We ran LDA on the point defect Fe(Si) in Ru2Si [Pnma, orthorhombic] (1 in every 8 substituted) and found that its density of states N(E) averaged over approximately E_F ± 0.4 eV is 0.800 states/eV per atom.

When MgCdCu3Si [P63mc] is calculated with r2SCAN (remark: doubtful), the density of states N(E) averaged over approximately E_F ± 0.4 eV is 0.215 states/eV per atom.

When the point defect Zr(Ta) (site 3 of 3) in Ta5Mo3 [C2/m, monoclinic] (1 in every 15 substituted) is calculated with HSE06, the density of states N(E) averaged over approximately E_F ± 0.4 eV is 0.669 states/eV per atom.

We ran r2SCAN on the point defect Re(Pd) (site 1 of 2) in TiAl3-type TaPd3 (1 in every 27 substituted) and found that its density of states N(E) averaged over approximately E_F ± 0.4 eV is 0.429 states/eV per atom.

When the neutral point defect V(Mo) in Zr2MoAu [P4/mmm, tetragonal] (supercell of 32 atoms) is calculated with HSE06, the density of states N(E) averaged over approximately E_F ± 0.4 eV is 0.619 states/eV per atom.

When the neutral point defect Ti(Nb) (next to 1 C and 5 N) in Ti3Nb2CN4 [I4mm, tetragonal] (supercell of 50 atoms) is calculated with r²SCAN+D3(BJ), the density of states N(E) averaged over approximately E_F ± 0.4 eV is 0.389 states/eV per atom.

We ran r2SCAN on Ge substituting for Al (3-fold site) in Ba3Al5 [P63/mmc] (1 in 20) and found that its density of states N(E) averaged over approximately E_F ± 0.4 eV is 0.404 states/eV per atom.

We ran LAK on the neutral point defect H(i) in MgPd2Ga [P4/mmm, tetragonal] (supercell of 32 atoms) and found that its density of states N(E) averaged over approximately E_F ± 0.4 eV is 0.323 states/eV per atom.

We ran HSE06 on the point defect Re(Ge) in Cr3Si-type V3Ge (1 in every 8 substituted) and found that its density of states N(E) averaged over approximately E_F ± 0.4 eV is 0.769 states/eV per atom.

We ran BLYP on ordered Cu2Si0.5Ge0.5 [Imma, orthorhombic] and found that its density of states N(E) averaged over approximately E_F ± 0.4 eV is 0.329 states/eV per atom.

When CoNiPtCu4 [C2/c] is calculated with r2SCAN, the density of states N(E) averaged over approximately E_F ± 0.4 eV is 0.655 states/eV per atom, the degree of spin polarisation around E_F is -48.45 % and the largest atomic spin magnetic moment is 2.035 μ_B.

When the neutral point defect Ni(Co) in Zr2CoNi3Si4 [P-4m2, tetragonal] (supercell of 40 atoms) is calculated with r2SCAN, the density of states N(E) averaged over approximately E_F ± 0.4 eV is 0.360 states/eV per atom, the degree of spin polarisation around E_F is 6.65 %, the total spin moment m_s of the cell is 3.876 μ_B and the largest atomic spin magnetic moment is 1.104 μ_B.

We ran vdW-DF3-opt2 on YB [Cmcm] and found that its density of states N(E) averaged over approximately E_F ± 0.4 eV is 0.688 states/eV per atom.

We ran r2SCAN on the neutral point defect Zr(i) in HfZr2Pd4As4 [P1, triclinic] (supercell of 33 atoms) and found that its density of states N(E) averaged over approximately E_F ± 0.4 eV is 0.383 states/eV per atom.

When Y2TaPt9 [P4/mmm, tetragonal] is calculated with HSE06, the density of states N(E) averaged over approximately E_F ± 0.4 eV is 0.287 states/eV per atom.

We ran PBEsol on the point defect Ge(Si) in SrAl3Si [I4mm, tetragonal] (1 in every 5 substituted) and found that its density of states N(E) averaged over approximately E_F ± 0.4 eV is 0.414 states/eV per atom.

When TaRu3B [Pm-3m, cubic] is calculated with BLYP, the density of states N(E) averaged over approximately E_F ± 0.4 eV is 0.326 states/eV per atom.

When As substituting for Te in Y4GeBi2Te [P2/m] (1 in 4) is calculated with optB88-vdW, the density of states N(E) averaged over approximately E_F ± 0.4 eV is 0.250 states/eV per atom.

When the point defect Sb(Ta) in Ta2Co [I4/mcm, tetragonal] (1 in every 16 substituted) is calculated with HSE06, the density of states N(E) averaged over approximately E_F ± 0.4 eV is 0.635 states/eV per atom.

When Ta5Nb2Ni6 [R-3m, rhombohedral] is calculated with r2SCAN, the density of states N(E) averaged over approximately E_F ± 0.4 eV is 0.918 states/eV per atom.

When the point defect In(Al) in NiAl2O4 [I4_1/amd, tetragonal] (1 in every 8 substituted) is calculated with PBEsol, the density of states N(E) averaged over approximately E_F ± 0.4 eV is 0.354 states/eV per atom, the degree of spin polarisation around E_F is -99.79 %, the total spin moment m_s of the cell is 8 μ_B and the largest atomic spin magnetic moment is 1.548 μ_B.

When the neutral point defect V(Rh) (site 1 of 3) in Sc6Rh5Ge [Immm, orthorhombic] (supercell of 24 atoms) is calculated with r2SCAN, the density of states N(E) averaged over approximately E_F ± 0.4 eV is 0.473 states/eV per atom.

We ran HSE06 on V6FeIr [Pm-3] and found that its density of states N(E) averaged over approximately E_F ± 0.4 eV is 0.452 states/eV per atom.

When AgPd11Cu4B2 [Pm, monoclinic] (dopants far apart) is calculated with PBEsol (remark: doubtful: the cells may differ in a second way, such as a distortion that only some of them made, so their differences needn't come from the stated change), the density of states N(E) averaged over approximately E_F ± 0.4 eV is 0.495 states/eV per atom and the pair interaction energy E_int (negative values indicate attraction) is -0.024 eV.

When a sheet of HfZrTaSe6 is calculated with r²SCAN-L, the density of states N(E) averaged over approximately E_F ± 0.4 eV is 0.401 states/eV per atom.

When Au substituting for Zn in Zr5ZnSn3 [P63/mcm] (1 in 4) is calculated with r2SCAN, the density of states N(E) averaged over approximately E_F ± 0.4 eV is 0.693 states/eV per atom.

We ran PBEsol on the point defect La(Ba) (site 2 of 2) in Ba3ScNb2O9 [P-3m1, trigonal] (1 in every 6 substituted) and found that its density of states N(E) averaged over approximately E_F ± 0.4 eV is 0.248 states/eV per atom.

We ran MS0 on the neutral point defect Sc(Ir) in ScIrBi [F-43m, cubic] (supercell of 24 atoms) and found that its density of states N(E) averaged over approximately E_F ± 0.4 eV is 0.682 states/eV per atom.

When the neutral point defect V(Y) (next to 1 Au and 1 O) in Y4AuGaO [P2_1/m, monoclinic] (supercell of 28 atoms) is calculated with r2SCAN, the density of states N(E) averaged over approximately E_F ± 0.4 eV is 0.527 states/eV per atom.

We ran PBEsol on the point defect Au(Mn) in L10 MnAl (1 in every 16 substituted) and found that its density of states N(E) averaged over approximately E_F ± 0.4 eV is 0.591 states/eV per atom, its degree of spin polarisation around E_F is -41.50 % and its largest atomic spin magnetic moment is 2.305 μ_B.

We ran r2SCAN on the neutral point defect V(In) (next to 4 Au, 3 In and 3 Sn) in Au4In4Sn3Sb [P1, triclinic] (supercell of 36 atoms) and found that its density of states N(E) averaged over approximately E_F ± 0.4 eV is 0.365 states/eV per atom.

When Zr2Se [P6_3/mmc, hexagonal] is calculated with HSE06, the density of states N(E) averaged over approximately E_F ± 0.4 eV is 0.442 states/eV per atom.